[r2SCAN meta-GGA] rhombohedral lanthanum aluminium oxide (R3̄c, #167), Si-N pair (Si_{Al}–N_{O}), q = 0 (remark: such values missed their lab check, which had only other elements): initial-state ΔEB(La 3d), defective minus perfect crystal, for a single atom 2.8 Å from the defect centre (lower signed value of 2 site types there) = -0.29 eV, initial-state ΔEB(La 3d) w.r.t. perfect crystal (avg. of 2 atoms at r = 2.8 Å from defect center, higher-valued of 2 site types at this r) = -0.18 eV, ΔEB(Al 2p) w.r.t. perfect bulk (initial-state approx., 1 atom, 2.8 Å from defect center) = -0.15 eV, ΔEB(La 3d) w.r.t. perfect bulk (initial-state approx., 1 atom, 2.9 Å from defect center) = -0.10 eV
[r2SCAN meta-GGA] hexagonal lanthanum sesquioxide, H-Ge pair (Hᵢ–Ge_{La}), q = +2 (remark: such values missed their lab check, which had only other elements): ΔEB(La 3d) w.r.t. perfect bulk (initial-state approx., 1 atom, 3.2 Å from defect center) = 0.40 eV, ΔEB(La 3d) w.r.t. perfect bulk (initial-state approx., 1 atom, 3.3 Å from defect center) = 0.41 eV, ΔEB(La 3d) w.r.t. perfect bulk (initial-state approx., 1 atom, 3.5 Å from defect center) = 0.26 eV, ΔEB(La 3d) w.r.t. perfect bulk (initial-state approx., 1 atom, 3.6 Å from defect center) = 0.22 eV, ΔEB(La 3d) w.r.t. perfect bulk (initial-state approx., 1 atom, 4.0 Å from defect center) = 0.31 eV, ΔEB(La 3d) w.r.t. perfect bulk (initial-state approx., 1 atom, 4.6 Å from defect center) = 0.32 eV